According to r2SCAN+rVV10 shifted to the HSE06 gap, C14H14ClN [P-1, #2] has a refractive index at long wavelengths of 1.84, an electronic permittivity of 3.38, a refractive index at 589 nm of 1.91, a birefringence at long wavelengths of 0.448, a birefringence at 589 nm of 0.535 and a Abbe number of 16.

At the r2SCAN+U shifted to the HSE06 gap level, monoclinic V2O3 shows a refractive index at long wavelengths of 2.45, an electronic permittivity of 5.98, a refractive index at 589 nm of 2.82, a birefringence at long wavelengths of 0.303, a birefringence at 589 nm of 0.792 and an onset of direct absorption at 1 per μm of 2.21 eV.

At the r2SCAN meta-GGA level, WCoP [Pnma, #62] shows an electrons per atom (filled shells, W 5d) of 5.2, a band centre from the Fermi level (filled shells, W 5d) of -3.55 eV, an electrons per atom (filled shells, Co 3d) of 8.0, a band centre from the Fermi level (filled shells, Co 3d) of -2.57 eV, an electrons per atom (filled shells, P 3p) of 3.6 and a band centre from the Fermi level (filled shells, P 3p) of -6.32 eV.

At the r2SCAN meta-GGA level, Ra2NpAmO6 [Fm-3m, #225] shows a theoretical least direct gap of 0.33 eV and a theoretical band gap with spin-orbit coupling of 0.00 eV.

At the r2SCAN meta-GGA level, Mg5Au4Al [P4/mmm, #123] shows a permittivity at 633 nm (ε1) of -31 and a permittivity at 633 nm (ε2) of 14.

At the r2SCAN+rVV10 level, C13H10ClN3O3 [P-1] shows a nearest neighbours (H–N) of 1.04 Å, a nearest neighbours (C–H) of 1.08 Å, a nearest neighbours (C–O) of 1.22 Å, a nearest neighbours (C–N) of 1.33 Å, a nearest neighbours (C–C) of 1.38 Å and a nearest neighbours (C–Cl) of 1.72 Å.

At the r2SCAN+U level, Li2Ba3UO6 [C2/m, #12] shows a sizes of spin moments (with spin-orbit coupling, U) of 0.84 μB.

At the r2SCAN meta-GGA level, LiHgPd2F8 [C2/m, #12] shows an electron effective mass of 4.50 electron masses.